Calculated properties

Compound & Case & Functional & Remark & Result \\
\hline
the aqueous oxidation of the Si-Ge bond of Si(OH)3-GeH3 (a cluster model of SiGe) by peracetic acid & 3 further explicit waters, etchant at 1 mol/L, an alternative to the lowest path found, one-step oxidation & r²SCAN-D4/SMD//B3LYP-D4 & this method missed its lab check; ωB97M-V's barriers for Ge and SiGe are far above those from measured etch rates & maximum Gibbs energy rise from the reactants or any minimum to a later transition state at 25 °C 54.7 kJ/mol \\
thermal ALD process for TaSi₂ with Ta(CH₃O)₅ as the first precursor and Si₂H₆ as the second reactant on Si-terminated TaSi₂(101̄2) & doses: 10 Pa for 2 s then 100 Pa for 10 s, with 5 s purges & a mean-field microkinetic model on rev-vdW-DF2 (worse than guessing on published processes) & this model missed its lab check; growth from the precursor alone may be false; the model has no sink for the precursor's carbon, so any that stays limits growth; saturation is unsure, as dense layers rebuild the surface; no growth of TaSi2, with solid C favoured; that may be false, as this functional puts deposition too far uphill & net per-cycle Si growth at 200 °C 0.00 atoms/nm²; net per-cycle Ta growth at 200 °C 0.00 atoms/nm²; net per-cycle Si growth at 300 °C 0.00 atoms/nm²; net per-cycle Ta growth at 300 °C 0.00 atoms/nm² \\
InGaZnO₄ (amorphous, low density, 5.24 g/cm³) & O atom (neighbours Ga at 1.82 Å (which has 3 O), Ga at 1.94 Å (5 O), In at 2.08 Å (6 O); 2.68 Å from the defect) at interstitial H (charge -1; as H on metal; nearest metals Ga at 1.6 Å, Zn at 1.7 Å, In at 3.3 Å, Ga at 3.4 Å and In at 3.4 Å) & LAK ΔSCF on r²SCAN geometries & not checked against measurements; a learned potential made the glass; usually not the lowest form at this charge; without the cell's charged background, about 0.2 eV higher per unit of positive charge & oxygen 1s core-level binding energy minus its mean value in the film without defects -0.38 eV \\
reaction CH₂NH(a) → CHNH(a) + H(a) on Al-terminated γ-TiAl(110) & - & harmonic transition-state theory on r²SCAN+rVV10//rev-vdW-DF2 & the same calculation in rev-vdW-DF2 missed its lab check on barriers; the slab's lower magnetic state isn't used & log₁₀ of the forward rate constant k_f (s⁻¹) at 200 °C 10.3; log₁₀ of the forward rate constant k_f (s⁻¹) at 300 °C 10.9; log₁₀ of the forward rate constant k_f (s⁻¹) at 400 °C 11.2; log10 of the site-normalized backward rate constant in s⁻¹ at unit coverages, 300 °C 6.2; log10 of the reactive uptake coefficient per gas-surface collision at T = 300 °C 0.0 \\
gas-phase dissociative electron attachment e⁻ + SiH2(NCMe) → SiH(NCMe)⁻ + H & NCMe: acetonitrile & B2GP-PLYP-D3(BJ)//ωB97X-D3(BJ) & not checked against measurements & E_th (thermochemical, 0 K) 1.97 eV \\
the reaction Ta(C2H4)Cl4* → TaCl4* + C2H4* on Al-terminated Al3Ta(110) & - & harmonic transition-state theory on RPBE//rev-vdW-DF2 & the program warned about an electronic state & log10 of the site-normalized backward rate constant in s⁻¹ at unit coverages, 300 °C 2.4 \\
SiO₂(101) (α-cristobalite, 4.9 F/nm²) & etch step (*O)2SiF2 + CF4(g) → (*O)SiF3 + *OCF3 (CF4 breaking the Si-O back bond; once the site has reacted with 1 HF), lateral cell size: 1.63 nm² & transition-state theory on rev-vdW-DF2//r²SCAN+rVV10 & r2SCAN+rVV10 missed its lab check on barriers & log₁₀[r(1 Torr, 25 °C)/s⁻¹] for reaction from the gas phase (r per free site) -49.8; log₁₀[r(1 Torr, 250 °C)/s⁻¹] for reaction from the gas phase (r per free site) -27.8; log₁₀[r(1 Torr, 600 °C)/s⁻¹] for reaction from the gas phase (r per free site) -15.8; log₁₀ of the surface reaction rate constant k (s⁻¹) from the adsorbed state at 25 °C -41.8; log₁₀ of the surface reaction rate constant k (s⁻¹) from the adsorbed state at 250 °C -19.0 \\
Si(CH3)2(OC(CH3)(CHC(CH3)(O))) adsorbed on Ru(0001) & - & rev-vdW-DF2 & - & Bader net charge Q_ads -0.46 e; ΔWF on adsorption, 1.59 nm² per adsorbate -0.79 eV; highest adsorbate normal-mode frequency (harmonic approximation) 3051 cm^-1 \\
bare W(100) surface & one impact of a neutral 15 eV He atom, normally incident, aimed 1.21 Å from one top-layer W atom and 1.58 Å from another, substrate temperature 0 K, depths relative to the highest substrate atom, negative above it & r²SCAN molecular dynamics & one trajectory, not a mean & ΔE_pot at 0.5 fs 0.05 eV; ΔE_pot at 2.9 fs 0.19 eV; ΔE_pot at 5.4 fs 0.55 eV; ΔE_pot at 7.8 fs 1.63 eV; ΔE_pot at 10.5 fs 5.79 eV; ΔE_pot at 14 fs 9.42 eV \\
cyclo[CH(SiCl₂)CHCHCHCH]* → cyclo[CH(SiCl)CHCHCHCH]* + Cl* on Si-terminated tetragonal MoSi₂(112) & - & harmonic transition-state theory on rev-vdW-DF2 & this method missed its lab check on barriers; the surface itself rearranges & log₁₀ of the forward rate constant k_f (s⁻¹) at 200 °C 4.1; log₁₀ of the forward rate constant k_f (s⁻¹) at 300 °C 5.6; log₁₀ of the forward rate constant k_f (s⁻¹) at 400 °C 6.7; log10 of the site-normalized backward rate constant in s⁻¹ at unit coverages, 300 °C 4.7 \\
aqueous cleavage of the Si-Si bond of SiH-Si under the dimer of a nine-atom cage cut from Si(100) and capped with H (a cluster model of silicon) by water & in neat water with 3 additional explicit waters, direct route without adduct formation & ωB97M-V/SMD//B3LYP-D4 & this method missed its lab check; the change with temperature is unreliable & maximum Gibbs energy rise from the reactants or any minimum to a later transition state at 80 °C 138.2 kJ/mol; base-10 logarithm of the per-bond Eyring rate (s⁻¹) in neat water at 80 °C -7.6; maximum Gibbs energy rise from the reactants or any minimum to a later transition state at 160 °C 152.2 kJ/mol; base-10 logarithm of the per-bond Eyring rate (s⁻¹) in neat water at 160 °C -5.4 \\
sapphire (Al₂O₃) & Ga replacing Al & r²SCAN with HSE06 band edges & - & highest stable charge state 0.00 e; q_min (lowest stable charge state) -2 e \\